First-principles data

DFT (r2SCAN) predicts that Au6Zn8Ga (R-3, rhombohedral) has a number of 4p electrons per gallium atom in filled states of 2.8 and an occupied Ga 4p band centre relative to EF of -3.94 eV.

DFT (r2SCAN) gives Rh2SnS3 (P-3m1, trigonal) an E_f of -0.53 eV/atom.

DFT (r2SCAN) predicts that DyNiGa4 (Cmcm, orthorhombic) has an E_f of -0.57 eV/atom.

DFT (r2SCAN) gives CsSrGaF6 (P312) a number of 5p electrons per cesium atom in filled states of 6.0, an occupied Cs 5p band centre relative to the VBM of -4.06 eV, a number of 4s electrons per gallium atom in filled states of 0.4, an occupied Ga 4s band centre relative to the VBM of -4.27 eV, a number of 4p electrons per gallium atom in filled states of 0.5 and an occupied Ga 4p band centre relative to the VBM of -2.37 eV.

DFT (r2SCAN) gives Ti6Sb2P (P-62m, hexagonal) a number of 3d electrons per titanium atom in filled states of 3.1, an occupied Ti 3d band centre relative to EF of -1.76 eV, a number of 5s electrons per antimony atom in filled states of 1.5, an occupied Sb 5s band centre relative to EF of -10.65 eV, a number of 5p electrons per antimony atom in filled states of 3.8 and an occupied Sb 5p band centre relative to EF of -4.02 eV.

DFT (r2SCAN) predicts that AgMg3S4 (Pm-3m) has an abs. cross section per particle volume (small sphere in water, 400–700 nm) of 8.3 μm²/μm³ and an abs. cross section per particle volume (small sphere in water, 700–1350 nm) of 27 μm²/μm³.

hybrid DFT (HSE06) predicts that RbMnPaO5 (Cc, monoclinic) has a calculated Eg (direct) of 2.30 eV and a calculated energy gap including spin-orbit interaction of 2.17 eV.

r²SCAN+rVV10 shifted to the HSE06 gap predicts that Cs3Pm2TmTe6 (C2/m) (remark: 4f levels left out) has a calculated absorption threshold measured from the band-gap energy of 0.82 eV, a photon energy hν at the 10 per micron onset of direct absorption of 2.79 eV, an α at 589 nm (direct transitions only) of 0.00 per μm and a η_max of an ideal 0.5 μm thick solar cell (direct transitions only) of 6.0 %.

DFT (r2SCAN) predicts that Ti2Ni3Pd3 (Pmmm, orthorhombic) has a worst-axis ρ0λ of 37.0 ×10⁻¹⁶ Ω m².

DFT (r2SCAN) predicts that LiInAs2O7 (C2, monoclinic) has a mean Li Bader volume of 3.7 Å3, a mean In Bader volume of 11.6 Å3, a mean As Bader volume of 7.5 Å3 and a mean O Bader volume of 15.6 Å3.

DFT (r2SCAN) predicts that Ag2ScAsSe4 (Imma, orthorhombic) has a number of 4p electrons per selenium atom in filled states of 4.7 and an occupied Se 4p band centre relative to the VBM of -3.26 eV.

DFT (r2SCAN) gives SrAg4In6 (P-6m2) a CIE L* of 89, an a* (CIELAB colour) of 0.00, a b* of 1 and a chroma (C*ab) of 1.

r²SCAN+U gives Ba4NiO6 (R-3c, rhombohedral) a mean Bader charge on barium atoms of 1.52 e, a mean Bader charge on nickel atoms of 1.43 e and a mean Bader charge on oxygen atoms of -1.25 e.

hybrid DFT (HSE06) predicts that Na3ScCr2Te6 (C2/m) has a calculated Eg of 0.90 eV.

DFT (r2SCAN) predicts that SrNiRhAl5 (Imm2, orthorhombic) has an elastic stiffness C44 of 36.4 GPa, an elastic stiffness C55 of 51.8 GPa and an elastic stiffness C66 of 70.8 GPa.

DFT (r2SCAN) predicts that Sr2MgPt3As4 (P-4m2, tetragonal) has an abs. cross section per particle volume (small sphere in water, 400–700 nm) of 23 μm²/μm³ and an abs. cross section per particle volume (small sphere in water, 700–1350 nm) of 7.7 μm²/μm³.